Computed values

We ran optB88-vdW//rev-vdW-DF2 on the reaction CH2CH2OH* → CH2CHOH* + H* on Co(0001) (remark: the same calculation in rev-vdW-DF2 missed its lab check) and found that its reaction barrier measured from the adsorbed reactant is 0.49 eV.

When wurtzite Al₀.₇₅Sc₀.₂₅N with 8.33% B on the cation sublattice ((0001) epitaxial film, +3% biaxial strain, alloy modeled by one Al₃₂Sc₁₂B₄N₄₈ SQS) is calculated with PBEsol (remark: the same calculation in r2SCAN+rVV10 missed its lab check), the ε∞ (E ⊥ c) is 5.41 and the high-frequency relative permittivity ε∞ along c is 5.68.